Simulation summary

[B3LYP-D4/C-PCM] the first transition state in the aqueous cleavage of the Zr-N bond of ZrF3-NH2 (a cluster model of the oxidised surface of a nitride of Zr) by H2O2 (keeping its O-O bond), 3 further explicit waters, etchant at 1 mol/L, a path on which the metal first binds the new group; at this point: Zr-O forms: zirconium–nitrogen separation along the bond to the leaving group = 2.395 angstrom, absolute value of the imaginary frequency = 88 cm-1, length of the partially formed Zr-O bond = 2.984 angstrom, attack angle relative to the bond to the leaving group = 126 deg
[DFT-r2SCAN] titanium silicon carbide (Ti3SiC2) [P63/mmc, hexagonal], sodium diffusion via vacancies, substitutional on the Si site, paired with V_Si (remark: not checked against measurements; activation energies built on it missed their lab check): migration barrier within the (001) plane = 0.84 eV, energy of the highest solute–vacancy exchange transition state above the lowest-energy solute–vacancy pair = 0.80 eV
[HISS] carbon (C) [Fd-3m, cubic], C_i defect, total spin moment of 1 μB in the -1 charge state and 0 μB in the -2 charge state, with a metastable structure in the -2 charge state (remark: one charge would lose its carrier to a band; such values missed their lab check): Franck–Condon energy E_FC in final charge state -1, from the ground-state geometry of initial charge state -2 = 0.06 eV, Huang–Rhys factor on the q = -1 potential energy surface, starting from the q = -2 structure = 0.59, ħω_eff, charge state q = -1, along the -1/-2 configuration coordinate = 98 meV, Franck–Condon energy E_FC in final charge state -2, from the ground-state geometry of initial charge state -1 = 0.06 eV, Huang–Rhys factor on the q = -2 potential energy surface, starting from the q = -1 structure = 0.58, ħω_eff, charge state q = -2, along the -1/-2 configuration coordinate = 97 meV
[r²SCAN on HSE06 geometries] MgO [Fm-3m], Re on Mg's site, charge +3, spin 1, about D4h symmetry, nucleus: Mg with 6 O at 2.03 to 2.19 Å, 3.06 Å from the atom with the most spin, mean of 8 alike: C_Q(²⁵Mg) = -2.93 MHz, ∫(ρ↑ − ρ↓) dV over the atom's Voronoi cell = 0.004 electrons
[DFT-PBEsol] α-quartz GeO2 [P3121], interstitial Pd, in the lowest form on its migration path (remark: a rival form or path lies close; not checked against measurements): P_min (q = +2, E_F at VBM), lowest principal value of the elastic dipole tensor P_ij (P > 0 for expansion) = -1.6 eV, second-largest principal value of the elastic dipole tensor P_ij at q = +2 with the Fermi level at the valence band edge (positive sign for expansion) = 1.4 eV, highest elastic dipole principal value for the defect with charge +2, Fermi level at the top of the valence band (expansion positive) = 4.9 eV
[rev-vdW-DF2] the reaction SiClOC(CH3)(CHC(CH3)(O))* → SiOC(CH3)(CHC(CH3)(O))* + Cl* on Sc/Si-terminated ScSi(010) (axes c < a < b): Si-Cl bond length in the transition state (breaking bond) = 2.78 angstrom, abs(ν_imag) at the TS, rigid slab = 67 cm-1, net atomic Bader charges summed over the adsorbate in the transition state = -2.09 e, ΔE_ZPE‡ for the forward reaction = -0.02 eV
[ωB97M-V/SMD//B3LYP-D4] F⁻-induced scission of the Si-Br bond of the halogen-etched Si model cluster Si(SiH3)3-Br in water, microsolvated by 2 extra waters, 1 mol/L etchant, associative route (remark: this method missed its lab check): ΔE_el(separated reactants → reactant complex) = -27.0 kJ mol⁻¹, electronic energy of the adduct intermediate relative to the separated reactants = -112.9 kJ mol⁻¹, ΔE_el(separated reactants → product complex) = -117.3 kJ mol⁻¹
[PBE0-D3(BJ)//ωB97X-D3(BJ)] gaseous Cu(OH)(iPr-amd), name: (N,N'-diisopropylacetamidinato)(hydroxo)copper (remark: not checked against measurements): vertical ionisation energy (VIE) = 7.36 eV, adiabatic ionization energy = 7.13 eV, vertical detachment energy of the isomerized anion = 2.78 eV
[rev-vdW-DF2] 4H-SiC(0001) surface with 1 ML OH (one per outermost Si atom), ordered monolayer of the silanetriol C12H12O3Si (O-H* + R-Si(OH)3 → O-Si(OH)2R* + H2O, R = biphenyl-4-yl), areal density 4.88 nm⁻², 2-molecule supercell (remark: this kind of calculation missed its lab check; on the hexagonally stacked one of this polytype's two terraces; the silanes aren't cross-linked; a packing that reacted further is lower, so the layer may not last): monolayer height, measured from the uncoated surface's highest atom to the molecules' highest atom with H omitted = 10.3 angstrom
[RPBE] gallium arsenide (GaAs) [F-43m, cubic], ordered alloy formed by replacing 1 out of every 8 As atoms with Te, neutral Ga8As7Te supercell, space group F-43m, uniaxial tension along [111], all other stress components relaxed (remark: not checked against measurements; earlier instabilities weren't tested): ideal strength in tension (first peak of the true stress vs. strain curve) = 7.51 GPa, engineering tensile strain at peak stress = 13.8 %, change in ideal tensile strength relative to the pure host = -21.5 %
[HSE06 on r²SCAN+rVV10 geometries] 180° ferroelectric domain wall parallel to (010) in the polar orthorhombic (Pca2_1) phase of Hf0.125Zr0.875O2, tetragonal pattern uninterrupted at the wall, in-register polar layers, 216-site random-alloy model, one configuration only (remark: not checked against measurements; a lower form on the path isn't counted): DW energy = 293 mJ/m²
[G0W0@ωB97X-D3(BJ)//ωB97X-D3(BJ)] gaseous RhCp(CO)2, name: dicarbonyl(cyclopentadienyl)rhodium (remark: not checked against measurements): vertical ionization energy from occupied level 7 (counted from the HOMO, degenerate levels as one) = 13.5 eV, vertical ionization energy from occupied level 8 (counted from the HOMO, degenerate levels as one) = 14.0 eV, vertical ionization energy from occupied level 9 (counted from the HOMO, degenerate levels as one) = 14.4 eV, vertical ionization energy from occupied level 10 (counted from the HOMO, degenerate levels as one) = 15.4 eV, vertical ionization energy from occupied level 11 (counted from the HOMO, degenerate levels as one) = 15.7 eV, vertical ionization energy from occupied level 12 (counted from the HOMO, degenerate levels as one) = 15.8 eV